{"compound": "Zn5Fe2", "space_group": "No. 127", "method": "r²SCAN", "volume [A^3/atom]": 13.9}
{"compound": "HgMg4Se5", "space_group": "No. 160", "method": "r2SCAN+rVV10", "volume [A^3/atom]": 26.6}
{"compound": "Ga16Rh7Sc6", "space_group": "No. 225", "method": "r²SCAN", "volume [A^3/atom]": 16.1}
{"compound": "Mo4Sr5Ba7N16", "space_group": "No. 4", "method": "HSE", "volume [A^3/atom]": 19.9}